First-principles data

At the CCSD(T)//ωB97X-D3(BJ) level, PtO⁻ formation by electron attachment to gas-phase PtOF with loss of a neutral fluorine atom (remark: not checked against measurements; a ground state's spin is unsure) shows a minimum energy thermochemically required for the reaction at 0 K of 1.57 eV.

According to PBEsol on rescaled r2SCAN geometries, a freestanding (111) thin film (t = 3.07 nm) of cubic cobalt disilicide (CoSi2) (Fm-3m, cubic) (30 atomic layers, both faces Si-terminated and cut 0.77 Å above the next Co layer, with 8.2 F atoms/nm² adsorbed in an ordered layer on the top face) has a Fermi-level DOS normalized per conductor atom of 0.368 states/(eV atom).